Computed values

Task: estimate the PBE result for GaTlSb$_2$ (space group P4/mmm) (remark: doubtful).
Answer: Fermi-surface average of v$_F$ 9.024 10⁵ m/s

Q: What does PBE give for AgTi$_2$ (space group I4/mmm)?
A: The Fermi-surface average of v$_F$ is 3.127 10⁵ m/s.

Q: What does WC give for AlCoAg$_2$ (space group P4/mmm)?
A: The Fermi-surface average of v$_F$ is 3.134 10⁵ m/s.

Task: estimate the PBE result for NiCoW$_2$ (space group P4/mmm) (remark: not the ground state; doubtful).
Answer: Fermi-surface average of v$_F$ 2.815 10⁵ m/s

Q: What does LDA give for PbZnS$_2$ (space group P4mm) (at 4 GPa)?
A: The Fermi-surface average of v$_F$ is 5.023 10⁵ m/s.

Task: estimate the PBE+D3(BJ) result for bcc Sb (remark: doubtful).
Answer: Fermi-surface average of v$_F$ 14.60 10⁵ m/s and E − E(Pm$\bar{3}$m) 117.3 meV atom⁻¹

Q: What does PBEsol give for TiCu$_2$Co (space group P4mm)?
A: The Fermi-surface average of v$_F$ is 2.633 10⁵ m/s.

Q: What does PBEsol give for hcp Co (space group P6$_3$/mmc) (-1% isotropic strain within the (0001) plane) (remark: doubtful)?
A: The Fermi-surface average of v$_F$ is 3.484 10⁵ m/s and the elastic strain energy is 3.613 meV atom⁻¹.

Q: What does PBEsol give for LiAsSe2 (space group P4/mmm)?
A: The Fermi-surface average of v$_F$ is 3.487 10⁵ m/s and the E − E(Cc) is 71.03 meV atom⁻¹.

Task: estimate the PBE result for hcp Cd (space group P6$_3$/mmc) (remark: doubtful).
Answer: Fermi-surface average of v$_F$ 13.18 10⁵ m/s

Task: estimate the PW91 result for WP (space group P6$_3$mc) (remark: doubtful).
Answer: Fermi-surface average of v$_F$ 4.406 10⁵ m/s

Task: estimate the MS2 result for CdTlMg$_2$ (space group F$\bar{4}$3m) (remark: doubtful).
Answer: Fermi-surface average of v$_F$ 11.98 10⁵ m/s

Task: estimate the r2SCAN result for α-Zr (space group P6$_3$/mmc) (+1.5% isotropic strain within the (10$\bar{1}$0) plane) (remark: doubtful).
Answer: Fermi-surface average of v$_F$ 3.341 10⁵ m/s and elastic strain energy 5.382 meV atom⁻¹

Q: What does PBEsol give for HfN (space group P6$_3$/mmc) (+0.5% isotropic strain within the (0001) plane) (remark: doubtful)?
A: The Fermi-surface average of v$_F$ is 4.848 10⁵ m/s.

Q: What does r2SCAN give for Pd$_2$SnLa (space group P4/mmm) (remark: doubtful)?
A: The Fermi-surface average of v$_F$ is 5.660 10⁵ m/s.

Task: estimate the PBEsol result for TaScLi$_2$ (space group Pmm2) ([100] axis strained by +1.5%, remaining dimensions unchanged).
Answer: Fermi-surface average of v$_F$ 3.159 10⁵ m/s, elastic strain energy 1.406 meV atom⁻¹ and uniaxial stress (tension positive) 1.749 GPa